Calculated properties

Formula	Case	Method	Remark	Result
fragmentation of surface-bound Rh(CH2CHCH2)3 into surface-bound Rh(CH2CHCH2)2 and CH2CHCH2 on the (111) face of rhodium initially covered by 1.9 CH2CHCH2/nm²	1.57 nm² cell	rev-vdW-DF2	this method missed its lab check on clean surfaces' barriers; the barrier may be far too high, as the path may not begin at the reactant's lowest pose; DFT didn't follow the whole path	activation energy (E_a) relative to the adsorbed reactant state 0.71 eV
the reaction Ru(tmm)(CO)3* → Ru(CO)3* + tmm* on Al-terminated RuAl(100) precovered with 5.0 C2H5 per nm²	1.61 nm² cell, tmm: trimethylenemethane	rev-vdW-DF2	this method missed its lab check on clean surfaces' barriers; DFT didn't follow the whole path	activation energy (E_a) relative to the adsorbed reactant state 1.71 eV; saddle-point energy with respect to the gaseous reactant 1.35 eV
reaction Ir(cod)(Cp)* → Ir(cyclo[CCH2CH2CHCHCH2CH2CH])(Cp)* + H* on Ir(111) precovered with 1.2 (Cp) per nm²	1.61 nm² cell, cod: 1,5-cyclooctadiene	r²SCAN+rVV10//rev-vdW-DF2	the same calculation in rev-vdW-DF2 missed its lab check on clean surfaces' barriers	activation energy (E_a) relative to the adsorbed reactant state 0.62 eV
reaction Ru(cyclo[CH2CHCHCHCHCH])* → Ru* + cyclo[CH2CHCHCHCHCH]* on Ru/Si-terminated CsCl-type RuSi(110) precovered with 14.4 Si per nm²	0.97 nm² cell	rev-vdW-DF2	this method missed its lab check on clean surfaces' barriers; only an estimate, as no saddle converged	activation energy (E_a) relative to the adsorbed reactant state 2.40 eV; transition-state energy relative to the separately adsorbed products 2.44 eV; change in transition-state energy from the clean surface, with both energies relative to the gas -0.52 eV
decomposition of surface-bound HCHO to surface-bound HCO and H on Mo(110) with 6.2 coadsorbed I atoms per nm²	1.12 nm² cell	rev-vdW-DF2	this method missed its lab check on clean surfaces' barriers	activation energy (E_a) relative to the adsorbed reactant state 0.37 eV; transition-state energy relative to the separately adsorbed products 0.95 eV; change in transition-state energy from the clean surface, with both energies relative to the gas 0.93 eV
the reaction Al(CH3)2Cl* → Al(CH3)2* + Cl* on Al-terminated Al3Ti(110) precovered with 17.1 Al per nm²	1.4 nm² cell	optB88-vdW//rev-vdW-DF2	the same calculation in rev-vdW-DF2 missed its lab check on clean surfaces' barriers	activation energy (E_a) relative to the adsorbed reactant state 0.42 eV; saddle-point energy with respect to the gaseous reactant -0.61 eV
Al(CH3)I2* → AlI2* + CH3* on aluminum-terminated D0₂₃-phase ZrAl3(110)	-	RPBE//rev-vdW-DF2	-	activation energy (E_a) relative to the adsorbed reactant state 0.07 eV; saddle-point energy with respect to the gaseous reactant -0.95 eV
CH3OH(a) → CH3(a) + OH(a) on oxygen-precovered ruthenium (0001) at 11.8 O nm⁻²	1.02 nm² cell	RPBE//rev-vdW-DF2	the barrier may be too high, as the path starts above the reactants' lowest state	activation energy (E_a) relative to the adsorbed reactant state 2.48 eV; transition-state energy relative to the separately adsorbed products 1.89 eV; saddle-point energy with respect to the gaseous reactant 2.50 eV; change in transition-state energy from the clean surface, with both energies relative to the gas 0.80 eV
reaction Ti(N(CH3)2)2Cl2* → Ti(N(CH3)2)Cl2* + N(CH3)2* on Si-terminated C54-TiSi2(111) precovered with 3.7 N(CH3)2 per nm²	1.36 nm² cell	RPBE//rev-vdW-DF2	the barrier may be too high, as the path starts above the reactants' lowest state; the layer rearranges into a higher form than its reference, and a lower one may exist; the reactant is unbound in this method, so this means little	activation energy (E_a) relative to the adsorbed reactant state 4.82 eV
dissociation of adsorbed SiH3N(CH3)2 into adsorbed N(CH3)2 and SiH3 on the Ni/Si-terminated NiSi(111) surface bearing 1.7 CH2CHCH2 per nm²	1.16 nm² cell	optB88-vdW//rev-vdW-DF2	the same calculation in rev-vdW-DF2 missed its lab check on clean surfaces' barriers; an adsorbed state may be short-lived	activation energy (E_a) relative to the adsorbed reactant state 0.15 eV
the reaction SiCl3N(CH3)2* → N(CH3)2* + SiCl3* on Mo/Si-terminated tetragonal MoSi2(110)	-	rev-vdW-DF2	this method missed its lab check; only an estimate, as no saddle converged	activation energy (E_a) relative to the adsorbed reactant state 0.85 eV; saddle-point energy with respect to the gaseous reactant -0.86 eV
splitting of adsorbed Si2H6 into adsorbed SiH3SiH2 and one hydrogen adatom on Si-terminated TaSi2(10-12) with silicon predeposited at an areal density of 11.8 atoms/nm²	1.53 nm² cell	optB88-vdW//rev-vdW-DF2	the same calculation in rev-vdW-DF2 missed its lab check on clean surfaces' barriers	activation energy (E_a) relative to the adsorbed reactant state 0.77 eV; transition-state energy relative to the separately adsorbed products 1.93 eV; saddle-point energy with respect to the gaseous reactant 0.20 eV